Calculated properties

DFT-r2SCAN run on a-InGaO (In:Ga = 1:2), In atom (with a share of the trapped electrons; neighbours O at 2.17 and 2.18 Å; nearest metal In at 3.08 Å; 2.49 Å from the defect) at an O vacancy holding one H (charge -1; as H on metal; the missing O was bonded to 2 In and 1 Ga; nearest metals Ga at 1.6 Å, In at 2.4 Å, In at 2.5 Å, Ga at 3.2 Å and Ga at 3.4 Å) (remark: not checked against measurements; a learned potential made the glass; metals trap two of the electrons, and in HSE06 such forms are almost never as stable as charge +1; includes a lasting rearrangement of the glass; without the cell's charged background, about 0.2 eV higher per unit of positive charge; with the core hole its sign may differ) finished: initial-state In 1s binding-energy shift (relative to its element's mean in the defect-free film) = 0.23 eV, initial-state In 1s binding-energy shift (relative to the same atom without the defect) = 0.27 eV
RPBE on r2SCAN geometries run on NbSi2 (P6_222), palladium diffusing by the vacancy mechanism, Nb-site substitutional–vacancy pair, vacancy also on the Nb site (remark: the same calculation in r2SCAN missed its lab check; an upper bound) finished: activation energy of diffusion at a fixed vacancy concentration = 4.32 eV